r²SCAN gives Ta₄C₂Se₃S (space group Pm, No. 6) (remark: doubtful: it includes the strain energy of another functional's geometry) a formation energy referenced to the R-3m phases of Ta₂CS₂ and Ta₂CSe₂ of 0.201 meV per atom.